DFT results

According to r²SCAN, CoIr (Pmma) has a plasma frequency of 4.63 eV, a rms Fermi velocity of 3.38 ×10⁵ m/s, a resistivity times mean free path of 8.43 ×10⁻¹⁶ Ω m², a lowest plasma frequency of 3.17 eV, a highest plasma frequency of 5.93 eV and a resistivity times mean free path along best axis of 5.36 ×10⁻¹⁶ Ω m².